formula, symmetry, system, functional, remark, result
CeTaC2, "Pnma, #62", He at an interstitial site, r2SCAN meta-GGA, -, Eb of one added He atom -2.26 eV; effective volume of one added helium atom 5.7 Å^3; net cell magnetic moment change ΔM for one added He atom 0.00 μB
LiPbOBr, P4/nmm, -, HSE06+D3, -, enthalpy of formation -1.33 eV/atom
Pr2FeCoSi6(101) surface, "Amm2, #38", without spin polarization, r2SCAN meta-GGA, -, specific surface energy 1.38 J m⁻²
HfCuSi2, P4/nmm, -, r2SCAN meta-GGA, -, density ρ 8.22 g/cc; ΔE vs. competing phases 8 meV/atom; E_coh 5.37 eV/atom; density of states at the Fermi level 0.34 per eV per atom
FeB-type ZrGe, -, -, r2SCAN meta-GGA, -, atomic volume 18.8 Å3/atom
PbMgGe2Cl14, "P-3, #147", -, vdW-DF-cx, -, enthalpy of formation -1.12 eV/atom
potarite (PdHg), -, (001) facet, r2SCAN meta-GGA, -, vacuum work function 4.16 eV
CaHfZrPd2(001) surface, "I4mm, #107", -, r2SCAN meta-GGA, -, specific surface energy 0.92 J m⁻²
Rb2PbF6, "P-3m1, #164", -, r2SCAN meta-GGA, -, magnetization M 0.00 Bohr magnetons per atom
NaTlCdF6, I4mm, element: Na, r2SCAN meta-GGA, -, Na EFG Vzz 0.06 10²¹ V/m²; ηQ(Na) 0.00; ²³Na CQ 0.16 MHz; ν_NQR(²³Na) 0.08 MHz
TlCu4Se3, "P4/mmm, #123", -, r2SCAN meta-GGA, -, atomic volume 19.4 Å3/atom
Ti4Bi2H, I4/mmm, -, r2SCAN+rVV10, -, magnetization M 0.00 Bohr magnetons per atom
TlSnF3, R-3, -, optB86b-vdW, -, magnetization M 0.00 Bohr magnetons per atom
BaZnBr4, "I4_1/a, #88", -, r2SCAN+rVV10, -, atomic volume 32.1 Å3/atom
BaIn3I5, "Cmcm, #63", H at an interstitial site, "r2SCAN+rVV10, against HSE06's band edges", -, "acceptor transition level relative to the valence band maximum 0.66 eV; trap depth of the deepest defect level, relative to the nearest band edge 0.66 eV"
Na-doped SnS (10^18.4 cm⁻³) grown at 700 °C with an anion share of 1, -, -, VASP (PBEsol with hybrid band edges), "in holes, at the solubility limit", log10 of the doping limit per cubic centimeter 20.55